Calculated properties

DFT-r2SCAN run on AlLa₃O (Cmcm, no. 63), Zr substitutional on La (15-fold site), substitution level 1/18 finished: substitution energy = 0.43 eV